Crystal; Space group; System; Theory; Remark; Result; experiment
tetragonal ReMnAl2Ge2; P-4m2; -; GGA-PBEsol; -; formation energy -0.12 eV per atom; -
orthorhombic ordered ZnS0.4Se0.4Te0.2; Imm2; -; LDA; -; formation energy -0.57 eV per atom; -
trigonal ordered Hg0.5Zn0.5Se; P-3m1; -; LDA; doubtful: it includes the strain energy of another functional's geometry; formation energy -0.26 eV per atom; -
tetragonal Sr2PbTiO6; I4/m; -; r²SCAN; -; electron effective mass 0.39 electron masses; -
trigonal NbW2ReSe8; P3m1; strained +4.5% in shear between [11-20] and [1-100]; PBE+D3(BJ); -; "mean distance to the nearest neighbour 2.531 Å; shortest distance from Re to its first shell of neighbours 2.499 Å; longest distance from Re to its first shell of neighbours 2.534 Å"; -
hexagonal TaN (tantalum mononitride); P6_3/mmc; keeping the MoN lattice; GGA-PBEsol; -; calculated band gap 0.00 eV; unstrained TaN (ε, hexagonal, P-62m): band gap 0 eV (a metal, no gap)
Pb2FeNbO6; P4/mmm; +0.8% uniaxial strain along [001]; GGA-PBEsol; -; "density of states within about 0.2 eV of the Fermi level 0.317 states/eV per atom; spin polarisation near the Fermi level -46.35 %; largest spin moment on one atom 3.033 μB; energy relative to the unstrained cell 0.311 meV/atom; uniaxial stress, positive in tension 0.760 GPa"; unstrained PbFe0.5Nb0.5O3 (alloy, rhombohedral perovskite, R3): ordered moment 2.55 μB (polycrystal, for Fe, 4.2 K, neutron diffraction)
tetragonal strontium tungstate; -; -; HSE; -; calculated smallest direct gap 5.857 eV; -
tetragonal Zn6S5Se; P-4m2; uniaxially strained by +1.5% along [110]; PET-OMat-S (machine-learned potential); -; "energy relative to the unstrained cell 0.899 meV/atom; uniaxial stress, positive in tension 0.907 GPa"; -
TiMo; Pm-3m; -; LAK; -; "density of states within about 0.2 eV of the Fermi level 1.720 states/eV per atom; mean Fermi velocity 4.345 10⁵ m/s"; -
rhombohedral ordered Mg0.5Zn0.5SnO3; R3; pressurized to 2 GPa; r²SCAN; -; electron effective mass 0.27 electron masses; -
ThIr2; Fd-3m; -; r²SCAN; -; bulk modulus 217 GPa; -